Compound; Space group; System; Theory; Remark; Result
pyrite-type nickel diarsenide(100) surface; -; -; RPBE; -; adsorption energy of Cl by RPBE -0.11 eV
tetragonal Mn4Al5Sn(001) surface; P4/nmm; -; RPBE; -; adsorption energy of Cl by RPBE -0.39 eV
orthorhombic uranium tetraaluminide(010) surface; Cmmm; -; RPBE; -; "adsorption energy of Cl by RPBE -1.63 eV; adsorption energy of OH by RPBE -1.31 eV; adsorption energy of Cl less that of OH by RPBE -0.32 eV"
rhombohedral CuBe3Al2(01-12) surface; R-3m; -; RPBE; -; "adsorption energy of Cl by RPBE -1.24 eV; adsorption energy of OH by RPBE -1.29 eV; adsorption energy of Cl less that of OH by RPBE 0.05 eV"
NiAs; I4/mmm; (001) surface; RPBE; -; adsorption energy of Cl by RPBE 0.06 eV
hexagonal Ti3Nb2Sn3(10-10) surface; P6_3/mcm; -; RPBE; -; "adsorption energy of Cl by RPBE -2.32 eV; adsorption energy of OH by RPBE -1.70 eV; adsorption energy of Cl less that of OH by RPBE -0.62 eV"
orthorhombic UAl3Si(010) surface; Cmmm; -; RPBE; -; "adsorption energy of Cl by RPBE -1.99 eV; adsorption energy of OH by RPBE -1.45 eV; adsorption energy of Cl less that of OH by RPBE -0.53 eV"
B2 MgHg(110) surface; -; -; RPBE; relaxed again to a volume 9% larger than its try's; adsorption energy of Cl by RPBE -1.39 eV
hexagonal Ti3V2Sn3(0001) surface; P6_3/mcm; -; RPBE; -; "adsorption energy of Cl by RPBE -2.07 eV; adsorption energy of OH by RPBE -1.87 eV; adsorption energy of Cl less that of OH by RPBE -0.19 eV"